Zn2Pb4SeTe5 (P3m1, trigonal)
functional: TASK
remark: doubtful: the gap is so narrow that the bands may be crossed or inverted
calculated band gap: 0.11 eV

MnP-type WP (Pnma), +4.5% biaxial strain in the (001) plane
functional: PBEsol
calculated band gap: 0.00 eV
measured: unstrained WP (B31, Pnma): band gap = 0 eV (a metal, no gap)

ZnCu2AsS4 (I-42m, tetragonal)
functional: HSE06
calculated band gap: 0.00 eV

AlPd2Fe2 (R-3m, rhombohedral), at the lattice parameters of Fe2Co2Al
functional: HISS
calculated band gap: 0.00 eV

AlCdSbSe (R3m, rhombohedral), at the lattice parameters of CdAlSbS
functional: DD-RSH-CAM
calculated band gap: 1.64 eV

In2STe2 (Imm2)
functional: HSE06
calculated band gap: 1.90 eV

Al3InP4 (P3m1, trigonal), applied [0001]–[1-100] shear of +2.25%
functional: HISS
calculated band gap: 2.44 eV

V2NbSb (Ama2)
functional: LAK
calculated band gap: 0.00 eV

GdTmIn (P63/mmc)
functional: HISS
calculated band gap: 0.00 eV

Al2Ga4ZnMgCa2 (C222, orthorhombic)
functional: HSE06
calculated band gap: 0.00 eV

Sr2LaAgF8 (I4/mmm)
functional: RS-DDH
calculated band gap: 7.92 eV

B5N4P (I-4), +1.6% uniaxial strain along [001]
functional: HSE06
calculated band gap: 4.22 eV